## alpha-GeTe (R3m), Ru on Ge's site
DFT-HSE06 results
d_min(Ru–Te), q = 0: 2.66 Å
off-center displacement of Ru (charge state 0): 0.24 Å
d_min(Ru–Ge), q = -3: 2.43 Å
off-center displacement of Ru (charge state -3): 3.04 Å
d_min(Ru–Ge), q = -4: 2.40 Å
off-center displacement of Ru (charge state -4): 2.88 Å

## 2H-MoTe2 (P63/mmc), Ru on Mo's site
DD-RSH-CAM results
d_min(Ru–Te), q = +1: 2.61 Å
off-center displacement of Ru (charge state +1): 0.21 Å
d_min(Ru–Te), q = 0: 2.58 Å
off-center displacement of Ru (charge state 0): 0.33 Å
d_min(Ru–Te), q = -1: 2.58 Å
off-center displacement of Ru (charge state -1): 0.34 Å

## zinc-blende ZnTe, ruthenium incorporated on the zinc sublattice
r²SCAN+rVV10 results
d_min(Ru–Te), q = -1: 2.63 Å
off-center displacement of Ru (charge state -1): 0.03 Å